Formula  Space group  System  Method  Remark  Result
Ti3Ni  Pm-3n  cobalt replacing nickel (Co_Ni), 1 in 8  r2SCAN  -  N(E) within ~0.4 eV of EF 1.250 states/eV per atom
RuAsTe (001) surface  P2_1/c  14.7 Å film  optB88-vdW  -  calculated band gap Eg 0.00 eV
Ge3Si7  I-4m2  -  r2SCAN  -  unit-cell parameter a 3.895 Å; unit-cell edge length c 27.53 Å
PdAu5In2  Pbam  neutral palladium monovacancy (V_Pd), 32-atom cell  HSE03  -  N(E) within ~0.4 eV of EF 0.297 states/eV per atom
Cs2Zn2STe2  C2/m  -  LDA  doubtful: it includes the strain energy of another functional's geometry  ΔHf -0.86 eV atom⁻¹
AuGa  Pnma  (100) surface, 9.1 Å film  PBEsol  doubtful  N(E) within ~0.2 eV of EF 0.390 states/eV per atom
LaNbSi3  P6_3/mmc  strontium replacing lanthanum (Sr_La), 1 in 6  PBEsol  -  ΔE_sub 1.23 eV
AuCu5Sn6 (11-20) surface  R-3  10.8 Å film  HSE06  -  N(E) within ~0.2 eV of EF 0.333 states/eV per atom
MgHfNiZn  F-43m  (110) surface, 4.4 Å film  LDA  doubtful: it includes the strain energy of another functional's geometry  surface formation energy 1.57 J/m2
MgLa3Al2  P-3m1  strontium replacing lanthanum (Sr_La) (next to 4 Al and 4 Mg), 1 in 18  optB88-vdW  -  N(E) within ~0.4 eV of EF 0.807 states/eV per atom
La2Rh3Ni  R-3m  -  optB88-vdW  -  N(E) within ~0.4 eV of EF 0.644 states/eV per atom
IrCoAl2 (110) surface  P4/mmm  4.1 Å film  PBEsol  -  N(E) within ~0.2 eV of EF 1.180 states/eV per atom; DOS spin polarization near EF -51.07 %; largest single-site spin moment (m_max) 0.767 μ_B